Crystal, Space group, Case, Method, Remark, Result, expt.
rock-salt rubidium chloride, Fm-3m, -, GGA-PBE, -, lattice parameter a 6.699 Å; theoretical density 2.671 g/cm³; mean nearest-neighbour distance 3.350 Å, "a = 6.581 Å (298 K), density = 2.76 g/cm³ (cubic, 298 K)"
ordered Mg0.4Zn0.6O, R-3m, pressurized to 9 GPa, GGA-PBE, -, lattice parameter a 2.992 Å; lattice constant c 36.65 Å; theoretical density 5.695 g/cm³; mean nearest-neighbour distance 2.108 Å; min. O–1NN distance 2.084 Å; d_max from O to its first coordination shell 2.137 Å, -
PtSr2O2S2, Imm2, pressurized to 9 GPa, GGA-PBE, -, lattice parameter a 3.990 Å; b lattice parameter 4.472 Å; lattice constant c 13.78 Å; theoretical density 6.301 g/cm³; mean nearest-neighbour distance 2.234 Å; min. O–1NN distance 2.018 Å, -
SrInCrO4 (strontium indium chromium oxide), I4mm, -, r²SCAN, not the ground state, lattice parameter a 3.833 Å; lattice constant c 11.81 Å; theoretical density 6.095 g/cm³; mean nearest-neighbour distance 2.024 Å, -